HSE06 + SOC predicts that free holes in Y2Cl3 (C2/m, monoclinic) (remark: The holes are so heavy that they may hop rather than move in bands, which the calculation assumes) has a highest power factor over relaxation time (300 K) of 8.7 ×10¹⁰ W/(m K² s), a highest power factor over relaxation time (600 K) of 11 ×10¹⁰ W/(m K² s) and a highest power factor over relaxation time (900 K) of 11 ×10¹⁰ W/(m K² s).
r2SCAN meta-GGA gives Cu2SiS3 (Cmc21) (at 600 K) a lattice thermal conductivity of 2.7 W/(m K), an isotopically pure lattice thermal conductivity of 2.7 W/(m K), a lattice thermal conductivity in 100 nm grains of 1.4 W/(m K), a lattice thermal diffusivity of 1.2 mm²/s, an isochoric heat capacity of 2.29 MJ/(m³ K) and a heat capacity weighted anharmonic linewidth percent of frequency of 6.9.
r2SCAN meta-GGA predicts that Sr2Zn2Sb2O (P63/mmc, hexagonal) has a rms displacement along one axis at 0 K (Sr) of 0.045 Å, a rms displacement along one axis at 0 K (Zn) of 0.046 Å, a rms displacement along one axis at 0 K (Sb) of 0.038 Å and a rms displacement along one axis at 0 K (O) of 0.063 Å.
r2SCAN meta-GGA gives Pd4Se (P-421c, tetragonal) a rms displacement at 298 K (Pd, c) of 0.093 Å, a rms displacement at 298 K (Pd, perpendicular to c) of 0.094 Å, a rms displacement at 298 K (Se, c) of 0.084 Å and a rms displacement at 298 K (Se, perpendicular to c) of 0.084 Å.
HSE06 + SOC gives n-type carriers in Sr3CaSe4 (Cmmm, orthorhombic) a Seebeck coefficient at 900 K (doping 1e+18 per cm³) of -631 μV/K, a Seebeck coefficient at 900 K (doping 1e+19 per cm³) of -433 μV/K, a Seebeck coefficient at 900 K (doping 1e+20 per cm³) of -240 μV/K and a Seebeck coefficient at 900 K (doping 1e+21 per cm³) of -86 μV/K.
r²SCAN + SOC gives BaSr2CaSb2O (I4mm, tetragonal) (remark: The undoped crystal's own electrons and holes change the coefficient by 10 μV/K or more up to 10¹⁸ per cm³ at 900 K, and the second set's often at heavier doping and lower temperature too. Those values hang on the gap, and on giving electrons and holes the same relaxation time. r2SCAN usually makes a gap too narrow. HSE06 gives these bands a gap of 1.27 eV) a undoped conductivity over relaxation time (a, 600 K) of 0.00021 ×10¹⁸ per Ω m s, a undoped conductivity over relaxation time (a, 900 K) of 0.011 ×10¹⁸ per Ω m s, a undoped conductivity over relaxation time (c, 600 K) of 2.6e-05 ×10¹⁸ per Ω m s and a undoped conductivity over relaxation time (c, 900 K) of 0.0014 ×10¹⁸ per Ω m s.
r²SCAN + SOC predicts that n-type carriers in chalcopyrite CaGeN2 has a Seebeck coefficient at 600 K (doping 1e+18 per cm³) of -439 μV/K, a Seebeck coefficient at 600 K (doping 1e+19 per cm³) of -246 μV/K and a Seebeck coefficient at 600 K (doping 1e+20 per cm³) of -89 μV/K.
r2SCAN meta-GGA gives CaAuSn (Imm2, orthorhombic) a resistivity rise at 300 K of 0.35 % per K, a resistivity at 77 K of 7.1 μΩ cm, a resistivity of 8nm wire along best of three axes at 300 K of 43 μΩ cm, a current weighted mean free path at 300 K of 9.5 nm, a Drude lifetime at 300 K of 11 fs and an electronic thermal conductivity by Wiedemann Franz at 300 K of 21 W/(m K).